Within rev-vdW-DF2, the band of the antisymmetric C-H stretch of CH3 bonded to O (6 modes per cell) at the reacting site before the step O-Hf(OMe)3* + H2S → O-Hf(OMe)2(SH)* + MeOH (earlier: Hf(OMe)4 monomer binds at O-H and loses OMe as MeOH) on α-cristobalite SiO2(101) surface with 4.9 single silanol groups per nm² (lateral cell size 1.6 nm²) is found to have a mean length of the stretching bonds of 1.104 Å.